Computed values

| Crystal | Space group | System | Method | ΔE_f [eV/atom] | lab value |
|---|---|---|---|---|---|
| Y2Co2Ga | Immm | - | r2SCAN meta-GGA | -0.32 | - |
| Cu8Cd3Sn4MoTe8Se8 | Imm2 | - | r2SCANh | -0.32 | - |
| Y16CoSe15S16 | P1 | - | r2SCAN meta-GGA | -1.94 | - |
| PbSb4Te7 | P-3m1 | - | vdW-DF3-opt2 | -0.16 | - |
| Tm3Pd2Hg3 | P-62m | - | r2SCAN meta-GGA | -0.77 | - |
| Ti4CuN2 | Cmcm | - | r2SCAN meta-GGA | -1.25 | - |
| C4O2N10 | P2_1/c | - | r2SCAN+rVV10 | 0.30 | - |
| CaPb2TeO6 | R-3 | - | r2SCAN+rVV10 | -1.79 | - |
| YFe4Ge2 | Pnnm | non-spin-polarized | r2SCAN meta-GGA | 0.08 | - |
| Ca3Al2O6 | R-3 | - | HSE06 hybrid DFT | -3.07 | Ca3Al2O6 (Pa-3): formation enthalpy = -3559 kJ/mol (298 K) |
| HfNbC | P4/nmm | non-spin-polarized | r2SCAN meta-GGA | -0.68 | - |
| LaScAu | P4/nmm | - | r2SCAN+rVV10 | -0.67 | - |
| CaTa4O11 | P6322 | - | r2SCAN meta-GGA | -3.22 | - |
| CaSnO3 | R-3 | - | r2SCAN meta-GGA | -2.49 | - |
| Zr24W7N48Se | Cm | - | r2SCAN meta-GGA | -1.36 | - |
| Rb2PdF5 | P4/mmm | - | r2SCAN+rVV10 | -2.37 | - |